First-principles data

- bond scission of adsorbed CH3N(CH3)CH2CHN(CH3)CH3 that gives CH3N(CH3)CHCH2* and N(CH3)2* on the Al-terminated (100) surface of NiAl: RPBE//rev-vdW-DF2 Ea from the adsorbed reactant 0.72 eV
- Al(CH3)3/Al3Ta(110) (Al termination, CH3O precoverage 8.6 nm⁻²), simulation cell of 1.4 nm² in the surface plane: RPBE//rev-vdW-DF2 (remark: the layer has a lower arrangement that the search missed; a rough estimate, and no saddle; the path's top lies elsewhere) E_pen through the adlayer (relative to the gas phase) 4.29 eV
- GeO2 in non-crystalline form, one H2 molecule, most stable site in a single supercell, center 2.72 Å from the nearest unperturbed host atom, shortest guest–host distance d(H–O) = 2.52 Å: rev-vdW-DF2 on r²SCAN+rVV10 geometries (remark: not checked against measurements; a learned potential made the glass) binding energy of the dissolved species in the host (free gas as zero, negative if bound) -0.13 eV
- trigonal Al3Ni2 in P-3m1, #164, vacancy-assisted scandium migration, from Sc_Ni plus V_Ni, ground-state pair has Sc moved to the Al sublattice, rich-limit chemical potentials from the elements or vanishing vacancy formation energy, competing compounds neglected: r²SCAN (remark: this method missed its lab check; may not be converged with the cell's size; an upper bound; diffusion in real samples may be far faster) Ni-rich activation energy for diffusion via equilibrium vacancies 2.97 eV, Al-rich activation energy for diffusion via equilibrium vacancies 1.38 eV
- non-crystalline In–Ga–Zn oxide with [In]:[Ga]:[Zn] = 1:4:1, O atom (neighbours Ga at 1.87 Å (which has 5 O), Ga at 1.89 Å (5 O), In at 2.14 Å (6 O); 2.59 Å from the defect) at an O vacancy holding one H (charge -1; as H on metal; the missing O was bonded to 2 Ga; nearest metals Ga at 1.9 Å, Ga at 2.3 Å, Zn at 2.6 Å, Ga at 2.9 Å and Zn at 3.0 Å): r²SCAN (remark: not checked against measurements; a learned potential made the glass; metals trap two of the electrons, and in HSE06 such forms are almost never as stable as charge +1; without the cell's charged background, about 0.2 eV higher per unit of positive charge; with the core hole its sign may differ) initial-state O 1s core-level shift (CLS) from the mean O binding energy in the defect-free film -0.51 eV, defect-induced initial-state shift in the O 1s binding energy of the same atom -1.07 eV
- ceria (cerium(IV) oxide), P_{i} center: r²SCAN (remark: the spin is unsure; a lower state may be missing) number of unpaired electrons (q = +5) 0.0, number of unpaired electrons (q = +1) 0.0, number of unpaired electrons (q = 0) 1
- amorphous Ga-Zn-O with Ga:Zn = 1:1, Ga atom (bonded to 4 O; 3.53 Å from the defect) (the lower in coupling of 2 such) at an O vacancy with one H 2.4 Å away (charge -1; as H on metal; the missing O was bonded to 1 Ga and 2 Zn; the metals nearest to the vacant site are Ga at 1.4 Å, Zn at 1.6 Å, Zn at 1.7 Å, Ga at 3.3 Å and Ga at 3.4 Å): LAK on r²SCAN geometries (remark: such values missed their lab check; a learned potential made the glass; metals trap two of the electrons) C_Q (e²qQ/h) of ⁷¹Ga -13.5 MHz
- m-hafnium dioxide, S_{O}–Sc_{Hf} pair, charge 0, spin 1/2, on the O site with 3 Hf at a mean 2.08 Å, about C1 symmetry, nucleus: S with 2 O at 2.35 to 2.62 Å, 1 Sc at 2.41 Å and 3 Hf at 2.44 to 2.85 Å, part of the defect and with the most spin: HSE06 (remark: this charge is never the stable one; the isotropic part lacks core polarization) sulfur-33 hyperfine interaction principal value closest to zero -23.1 MHz, principal component of A(³³S) with the second-largest magnitude -23.8 MHz, sulfur-33 hyperfine interaction principal value of greatest magnitude 151 MHz